First-principles data

HSEsol run on rhombohedral Zn5Te4S (No. 160) finished: volume per atom = 26.2 Å³/atom
DFT (r2SCAN) run on tetragonal Nd4TeSe5 (No. 82) finished: volume per atom = 27.8 Å³/atom
DFT (r2SCAN) run on trigonal ZnZrSe2S (No. 164) finished: volume per atom = 24.7 Å³/atom
DFT (PBEsol) run on ZrRh2Bi (I4/mmm) finished: volume per atom = 17.5 Å³/atom
HSEsol run on rhombohedral Ge4Te3Se (No. 160) finished: volume per atom = 25.6 Å³/atom
DFT (r2SCAN) run on cubic Tl2Ce2O7 (No. 227) finished: volume per atom = 14.3 Å³/atom
DFT (r2SCAN) run on monoclinic CsBeSiH5 (No. 12) finished: volume per atom = 18.1 Å³/atom
r2SCAN+rVV10 run on SnGeF8 (C2/m) finished: volume per atom = 12.4 Å³/atom